Simulation summary

With r2SCAN+rVV10, we obtain for a C atom (in C7H10NZr; bonded to 3 H and N) of the adsorbed product of the step O-Zr(C5H5)(NMe2)2* → O-Zr(C5H5)(NMeCH2)* + HNMe2 (earlier: ZrCp(NMe2)3 binds at O-H and loses NMe2 as HNMe2) on hydroxylated m-ZrO2(-111) slab with 4.5 bridge-bonded OH per nm² of surface (surface coverage 0.75 nm⁻²) (remark: the product may have lower forms) a shortest C-H bond distance of 1.09 Å, a max. C-H bond distance of 1.10 Å, a C–N bond length of 1.46 Å and a vertical offset Δz from the highest non-H atom of the pre-adsorption surface of 1.9 Å.
Calculations on the etch step (*O)2SiF2 + CF3(g) → (*O)SiF2• + *OCF3 (CF3• breaking the Si-O back bond, from the O side; once the site has reacted with 1 HF) on F-terminated α-cristobalite SiO2(101) (4.9 F nm⁻²) (supercell cross-section 1.63 nm²) with HSE06-D3(BJ)//r2SCAN+rVV10 (remark: other bonds change too) yield a calculated electronic gap of the thin slab model at the TS geometry, counting surface states of 3.72 eV.
Calculations on C on As's site next to a vacancy of As in zinc-blende GaAs (space group F-43m) (charge -1, spin 1/2, about C1 symmetry, nucleus: Ga with 3 As at 2.48 to 2.49 Å, with the most spin) with PBEsol on HSE06 geometries (remark: this charge is never the stable one; the isotropic part lacks core polarization) yield a Fermi contact term for ⁶⁹Ga of 1656 MHz and an axial hyperfine coupling constant b of ⁶⁹Ga (with A∥ = a + 2b) of 54.7 MHz.
With DFT-r2SCAN, we obtain for P on S's site in zinc-blende ZnS (space group F-43m) (remark: this charge state isn't settled) a Bader charge on P for defect charge state q = +1 of -0.62 e.
Calculations on F on O's site in amorphous Ga-Zn oxide (Ga:Zn = 1:2) (at an O site originally bonded to Ga at 1.77 Å, Zn at 1.90 Å, Zn at 1.96 Å) with DD-PBE0 (remark: a learned potential made the glass; not checked against measurements; one site in one model) yield a reaction energy Er for occupying the vacant O site from ½F2 (charge state going from 0 to +1, electron chemical potential at the CBM, negative if downhill) of -3.37 eV and a reaction energy Er for occupying the vacant O site from ½F2 (charge state going from +2 to +1, electron chemical potential at the CBM, negative if downhill) of -6.00 eV.
With RPBE on rescaled r2SCAN geometries, we obtain for a freestanding 1.84-nm-diameter nanowire oriented along the [110] direction of cubic TiN (space group Fm-3m, no. 225) (84 atoms per unit cell, composition Ti42N42) a highest atom-resolved magnetic moment of 0.44 Bohr magnetons, a minimum local magnetic moment (negative if antiparallel to the largest) of -0.43 Bohr magnetons and a Σμ_i over all atoms in the 84-atom cell of 0.37 Bohr magnetons.
Calculations on lead-doped germanium (Fd-3m) with a substitutional dopant concentration of 3.4×10²⁰ cm⁻³ (0.781 at.%) (periodic neutral impurities, r2SCAN lattice of the undoped host, spin-orbit coupling neglected, conduction band minimum taken at the L point) with DFT-r2SCAN (remark: not checked against measurements; other states lie between the host-like edges) yield a calculated eigenvalue gap between occupied and empty bands of the doped system on the k-mesh used of 0.359 eV.
With r2SCAN+rVV10, we obtain for a Hf atom (bonded to 4 N, and to Cl of the surface) of intact adsorbed Hf(NMe2)4 on chlorine-passivated Si0.5Ge0.5(100)-2×1 surface (one Cl on each dimer atom) (surface coverage 0.82 nm⁻²) (remark: one random arrangement of the alloy; at best metastable, as a reacted form is lower) a shortest Hf-N bond distance of 2.00 Å, a max. Hf-N bond distance of 2.32 Å, a Hf(adsorbate)-Cl(surface) bond distance of 2.77 Å and a vertical offset Δz from the highest non-H atom of the pre-adsorption surface of 1.7 Å.
With ωB97X-D3(BJ), we obtain for the gas-phase abstraction Sc(acac)3 + OH → Sc(CH3C(O)CHC(CH2)O)(acac)2 + H2O (acac: acetylacetonate) a length of the first reactant's carbon–hydrogen bond undergoing reaction of 1.10 Å, a Mayer bond index for the C-H bond that reacts in the first reactant of 0.95, a q_Hirshfeld(Sc) in the first reactant of 0.54 e and a Hirshfeld (stockholder) charge on the carbon atom at the site of reaction in the first reactant of -0.11 e.
With DD-PBE0 on HSE06 geometries, we obtain for F on O's site next to F on O's site in HfO2 (space group Pca21) (charge +1, spin 1/2, on the O site with 3 Hf at a mean 2.10 Å and the O site with 3 Hf at a mean 2.10 Å, about C1 symmetry, nucleus: Hf with 7 O at 2.04 to 2.27 Å, 5.8 Å from the atom with the most spin) (remark: this charge is never the stable one; the electron may be partly the host's own) a ∫(ρ↑ − ρ↓) dV over the atom's Voronoi cell of 0.004 electrons.
With PBEsol on HSE06 geometries, we obtain for the Sc–Be complex (ScAl–BeAl) in wurtzite AlN (charge +1, spin 1, about C1 symmetry, nucleus: Al with 4 N at 1.87 to 1.90 Å, 1.89 Å from the atom with the most spin) (remark: not a gapped ground state in this method) an e²qQ/h of ²⁷Al of 4.59 MHz and a ∫(ρ↑ − ρ↓) dV over the atom's Voronoi cell of 0.001 electrons.
Calculations on Ge diffusion along the Σ5 (210)[001] symmetric tilt grain boundary in fcc Ir with DFT-r2SCAN (remark: this method missed its lab check) yield an activation energy Q for diffusion parallel to [001], incl. any defect formation of 2.38 eV, an activation energy Q for diffusion parallel to [1-20], incl. any defect formation of 3.16 eV, an activation energy difference relative to bulk diffusion, along the easiest direction of -1.11 eV and a difference between grain-boundary and bulk activation energies plus segregation energy (lowest-barrier direction) of -2.36 eV.
With PBEsol on HSE06 geometries, we obtain for N on O's site next to Ti on Hf's site in HfZrO4 (space group Pc) (polar orthorhombic phase, Hf and Zr in alternate (001) planes, charge 0, spin 1/2, on the O site with 2 Hf and 1 Zr at a mean 2.11 Å, about C1 symmetry, nucleus: Ti with 1 N at 1.94 Å and 6 O at 2.02 to 2.32 Å, part of the defect, 1.94 Å from the atom with the most spin) (remark: this charge is never the stable one) a ∫(ρ↑ − ρ↓) dV over the atom's Voronoi cell of -0.008 electrons.
With HSE06-D3(BJ)//r2SCAN+rVV10, we obtain for the reaction La* + 3 Cl* + DME(g) → La vacancy + LaCl3(DME)(g) (DME = 1,2-dimethoxyethane) at a top La atom (originally bonded to 8 Cl) on LaCl3(10-10) (1.96 nm² cell) (remark: not checked against measurements) a net reaction energy per atom removed of 3.30 eV.
Calculations on the MoSi2(10-11) surface reaction MoOBr* → MoBr* + O* (hexagonal crystal structure, Si-terminated slab) with harmonic transition-state theory on rev-vdW-DF2 (remark: this method missed its lab check on barriers) yield a 200 °C forward rate constant, log10(k/s⁻¹) of 8.7, a 300 °C forward rate constant, log10(k/s⁻¹) of 9.4, a 400 °C forward rate constant, log10(k/s⁻¹) of 10.0 and a log10(k_rev/s⁻¹) at 300 °C, per site at unit coverages of 9.7.
Calculations on the reaction Si(CH3)3(OCH(CH2N(CH3)2)(CH3))* → dmap* + Si(CH3)3* on Ni(111) (dmap: 1-dimethylamino-2-propoxide) with RPBE//rev-vdW-DF2 yield an energy of the activated complex relative to the reactant in the gas phase of 2.64 eV.
Calculations on the N–N complex (NO–NO) in tetragonal ZrSiO4 (space group I4_1/amd, no. 141) (charge +1, spin 1/2, about C1 symmetry, nucleus: Si with 3 O at 1.60 to 1.61 Å and 1 N at 1.78 Å, 1.78 Å from the atom with the most spin) with DFT-HSE06 (remark: a lower, rearranged state exists) yield a ∫(ρ↑ − ρ↓) dV over the atom's Voronoi cell of 0.011 electrons, a s-orbital spin population in the atom's PAW sphere of -0.002 electrons, a net p-electron spin within the atom's projector augmented-wave sphere of -0.004 electrons and an integrated d spin density inside the atomic PAW sphere of 0.005 electrons.
Calculations on the gas-phase dissociative ionization e⁻ + CoCp(C2Me2) → Co(C2Me2)⁺ + Cp + 2 e⁻ (C2Me2: 2-butyne) with PBE0-D3(BJ)//ωB97X-D3(BJ) (remark: not checked against measurements; a ground state's spin is unsure) yield a 0 K thermochemical limit for the reaction of 9.78 eV.
Calculations on the sublimation 1/2 Al2(C5H10N)2(Me)4(s) → AlC7H16N(g) (C5H10N has SMILES [NH-]C1CCCC1) (molecular solid, SG P41212, 4 f.u./primitive cell) with rev-vdW-DF2 (remark: this method missed its lab check on differences between like compounds; probably too high, as the crystal has no thermal expansion or disorder) yield a subl. entropy (298 K, 1 bar) of 246 J/(mol K).
With DD-RSH-CAM, we obtain for Ni substituting for Mo (NiMo) in molybdenite (MoS2) (space group P6_3/mmc, no. 194) (remark: a charge may not be stable; a lower state may be missing; a further charge may be stable; this method missed its lab check) a minimum stable charge q_min of -2 e.
With DFT (LDA), we obtain for a bilayer of HfSSe (Se-Hf-S from the bottom) on SnS2 sliding from AbC AbC to AbC BcA stacking (sites lettered from the bottom, anions in capitals, strained to a common lattice) (remark: not checked against measurements) an a-axis lattice constant of 3.619 Å, an electrostatic potential step change (top − bottom, in vacuum) of 49.2 mV, a 2D ferroelectric polarization (half the magnitude of the out-of-plane dipole change per area on switching) of 0.218 pC/m, an interlayer sliding barrier out of the AbC AbC stacking of 31.46 meV per unit cell, a sliding barrier per unit area out of AbC AbC stacking of 2.774 meV/Å^2 and a sliding barrier relative to AbC BcA stacking of 7.80 meV per unit cell.
Calculations on the H–Au complex (H_i–Au_Si) in diamond cubic Si (space group Fd-3m, no. 227) (most stable geometry for each charge state) with DD-r2SCAN yield a lowest of the three principal elastic dipole components, charge +1, Fermi level pinned to the VBM (positive = lattice dilation) of -3.8 eV, a middle principal elastic dipole moment at charge +1, Fermi level at VBM (sign convention: positive expands the crystal) of 4.1 eV and a largest eigenvalue of the defect force-dipole tensor at charge +1, with the Fermi level at the valence band edge (positive when the defect expands the lattice) of 11.7 eV.
Calculations on V-doped SiGe (F-43m, 6.25% of Ge sites substituted, 1.5×10²¹ cm⁻³) (chemically ordered alloy, periodic neutral impurities, r2SCAN lattice of the undoped host, spin-orbit coupling neglected) with TASK on r2SCAN geometries (remark: not checked against measurements) yield an EV(doped) − EV(undoped) with the host cores aligned of -0.138 eV, a spectral weight retained by the valence band edge of 73 %, a VBM weight on V of 18 % and a VBM spin splitting (minority − majority) of 0.417 eV.
With PBE0-D3(BJ)/SMD//B3LYP-D4, we obtain for the cleavage of the Zn–O bond of the Zn(OH)(H2O)2–OZn(OH)(H2O)2 cluster by HBr in aqueous solution (model of In, Ga, Zn or Sn oxide, e.g. IGZO or ITO) (3 more waters included explicitly, 1 mol dm⁻³ etchant with its components already associated, metal first takes up the new ligand) (remark: this method missed its lab check; the change with temperature is unreliable; the metal has fewer neighbors than in many solids, so may react far more easily than its film; the metal may hold too few waters; ωB97M-V's barriers on metals are below measured ones; forms with a further bridge, which can be much lower, were left out) a log10 of the per-bond transition state theory rate in s⁻¹ at 80 °C with 1 M preformed etchant complex of 7.9.
With DFT-HSE06, we obtain for an N vacancy with added H near the SiO2/GaN(1-100) interface (0.5 Å from interface 1 on the GaN side) (remark: one site in one model; not checked against measurements) a binding energy (bound if positive) versus interstitial H at a depth of 5.7 Å in GaN, Fermi energy at the CBM of GaN of 1.67 eV.
With DFT-r2SCAN, we obtain for F in an interstitial position (F_i) in c-In2O3 (M_tot = 1 μ_B at q = 0, M_tot = 0 μ_B at q = -1) (remark: one vibration describes it poorly; from an extrapolated curve; such values missed their lab check) a Huang–Rhys factor for lattice relaxation after the charge-state change -1 → 0, evaluated in charge state 0 of 36.
Calculations on gaseous SiMe3(Me-amd) (name: (N,N'-dimethylacetamidinato)trimethylsilane) with G0W0@ωB97X-D3(BJ)//ωB97X-D3(BJ) yield an ionization energy of occupied level 13, counted from the highest, degenerate levels grouped of 16.1 eV, an ionization energy of occupied level 14, counted from the highest, degenerate levels grouped of 16.4 eV and an ionization energy of occupied level 15, counted from the highest, degenerate levels grouped of 18.0 eV.
Calculations on an O atom (bonded to 2 In, 1 Ga and 1 Zn; 2.90 Å from the defect) at an O vacancy holding one H (charge -1; as H on metal; the missing O was bonded to 1 In, 1 Ga and 2 Zn; nearest metals Ga at 1.7 Å, Zn at 1.9 Å, Zn at 1.9 Å, In at 2.6 Å and Ga at 3.2 Å) in amorphous InGaZnO_x (In/Ga/Zn molar ratio 4/2/3) with HSE06 on r2SCAN geometries (remark: such values missed their lab check; a learned potential made the glass; metals trap two of the electrons, and in HSE06 such forms are almost never as stable as charge +1) yield a NQCC C_Q for ¹⁷O of -2.26 MHz.
Calculations on the gas-phase ligand-exchange reaction WCl5 + GeH4 → WHCl4 + GeH3Cl with r2SCAN-D4//ωB97X-D3(BJ) (remark: not checked against measurements; strong spin-orbit coupling is left out) yield a ΔH_rxn at 298 K of 28.1 kJ mol⁻¹.
With RPBE, we obtain for Mn adatom at a close-packed Al(100) step (remark: the same calculation in r2SCAN+rVV10 missed its lab check on barriers; the adatom is metastable, as it's lower once it enters or rearranges the surface) an upper-terrace surface diffusion activation energy, hop mechanism of 0.759 eV, an edge-diffusion activation barrier at the lower step edge (hop mechanism) of 0.359 eV, a step-edge crossing barrier for a downward hop, referenced to the adatom at the upper edge of 0.996 eV, an Ehrlich–Schwöbel barrier via hopping (saddle-point energy at the step minus that on the terrace) of 0.169 eV, a step-descent barrier by exchange, from the upper step edge of 0.185 eV and an excess energy of the exchange-descent transition state over the terrace-diffusion transition state of -0.641 eV.
With LAK on r2SCAN geometries, we obtain for an H atom (neighbours Ga at 1.63 Å (which has 3 O), Ga at 2.03 Å (3 O); nearest O at 2.85 and 2.93 Å) at an O vacancy holding one H (charge 0; as H on metal; the missing O was bonded to 3 Ga; nearest metals Ga at 1.9 Å, Ga at 2.0 Å, Ga at 2.4 Å, Zn at 2.9 Å and Zn at 3.4 Å) in amorphous GaZnO_x (Ga/Zn = 1/1) (remark: not checked against measurements; a learned potential made the glass; it may ionize in a larger cell; this form is never the stable one in HSE06) a Fermi contact term of the ¹H hyperfine interaction of -57.5 MHz, a principal hyperfine parameter Aii of ¹H (smallest in magnitude) of -24.8 MHz, a ¹H hyperfine coupling tensor principal component (intermediate in magnitude) of -73.7 MHz and a ¹H hyperfine interaction along the principal axis of strongest coupling of -74.0 MHz.
Calculations on gaseous Mn(iPr-amd)2 (name: bis(N,N'-diisopropylacetamidinato)manganese) with G0W0@ωB97X-D3(BJ)//ωB97X-D3(BJ) (remark: not checked against measurements) yield an ionization energy of occupied level 7, counted from the highest, degenerate levels grouped of 9.7 eV, an ionization energy of occupied level 8, counted from the highest, degenerate levels grouped of 10.1 eV, an ionization energy of occupied level 9, counted from the highest, degenerate levels grouped of 10.5 eV, an ionization energy of occupied level 10, counted from the highest, degenerate levels grouped of 10.5 eV, an ionization energy of occupied level 11, counted from the highest, degenerate levels grouped of 10.8 eV and an ionization energy of occupied level 12, counted from the highest, degenerate levels grouped of 10.8 eV.